- BaCa<sub>3</sub>O<sub>4</sub> (Cmmm): PBEsol maximum zone-centre vibrational frequency of the computational cell 486.4 cm⁻¹
- Na2N2Cl (C2/m): PET-MAD-S 1.6 (machine-learned potential) maximum zone-centre vibrational frequency of the computational cell 1956 cm⁻¹
- CaHfSb<sub>2</sub> (Cm): PET-MAD-S 1.6 (machine-learned potential) maximum zone-centre vibrational frequency of the computational cell 192.3 cm⁻¹
- Bi2SeSTe (Cm, monoclinic): rVV10 maximum zone-centre vibrational frequency of the computational cell 206.4 cm⁻¹, ΔH<sub>mix</sub> relative to Bi<sub>2</sub>Se<sub>2</sub>Te (R-3m) and Bi<sub>2</sub>S<sub>2</sub>Te (R-3m) 0.055 meV/atom
- K2Ca2BiAs (P4mm): r2SCAN maximum zone-centre vibrational frequency of the computational cell 240.8 cm⁻¹, ΔH<sub>mix</sub> relative to KCaAs (P4/nmm) and KCaBi (P4/nmm) 14.50 meV/atom
- AlGa<sub>3</sub>Mg<sub>2</sub>O<sub>8</sub> (Cm): r2SCAN maximum zone-centre vibrational frequency of the computational cell 749.8 cm⁻¹, ΔH<sub>mix</sub> relative to MgAl<sub>2</sub>O<sub>4</sub> (Cmcm) and MgGa<sub>2</sub>O<sub>4</sub> (Cmcm) 5.228 meV/atom
- BiSeZr (C2/m): PBEsol maximum zone-centre vibrational frequency of the computational cell 222.6 cm⁻¹
- BeZnTeSe (P1): r2SCAN maximum zone-centre vibrational frequency of the computational cell 474.8 cm⁻¹, ΔH<sub>mix</sub> relative to BeZnTe<sub>2</sub> (R3m) and BeZnSe<sub>2</sub> (R3m) 39.74 meV/atom
- As<sub>2</sub>Ca<sub>3</sub>Sr (Immm): PBEsol maximum zone-centre vibrational frequency of the computational cell 224.6 cm⁻¹, ΔH<sub>mix</sub> relative to Sr<sub>2</sub>As (I4/mmm) and Ca<sub>2</sub>As (I4/mmm) 50.32 meV/atom
- C2GeSi5 (Pmm2): GFN1-xTB (tight binding) maximum zone-centre vibrational frequency of the computational cell 732.2 cm⁻¹
- BaO<sub>4</sub>Pb<sub>2</sub>Sr (Cmmm): HSE06 maximum zone-centre vibrational frequency of the computational cell 417.1 cm⁻¹
- CdCu<sub>2</sub>GeSSe<sub>3</sub> (P1): r2SCAN maximum zone-centre vibrational frequency of the computational cell 324.0 cm⁻¹, ΔH<sub>mix</sub> relative to Cu<sub>2</sub>CdGeSe<sub>4</sub> (I-4) and Cu<sub>2</sub>CdGeS<sub>4</sub> (I-4) 2.931 meV/atom
- Cu<sub>2</sub>SiTe<sub>3</sub> (Cm): PET-OMat-S (machine-learned potential) maximum zone-centre vibrational frequency of the computational cell 339.3 cm⁻¹
- AcCuF<sub>6</sub> (C2/m), at 10 GPa: PBEsol maximum zone-centre vibrational frequency of the computational cell 611.7 cm⁻¹, largest on-site spin moment 1.106 μB
- NiO (R-3m), -2.25% uniaxial strain along [11-20], other dimensions held: PBEsol maximum zone-centre vibrational frequency of the computational cell 444.7 cm⁻¹, largest on-site spin moment 1.289 μB, strain energy E<sub>s</sub> 4.653 meV/atom, uniaxial normal stress (compression negative) -7.742 GPa; vs measured: unstrained NiO (rhombohedral, R-3m): ordered moment 2 μB (for Ni, neutron diffraction)
- FePt<sub>2</sub>Zr (C2/m): PET-OMat-S (machine-learned potential) maximum zone-centre vibrational frequency of the computational cell 216.5 cm⁻¹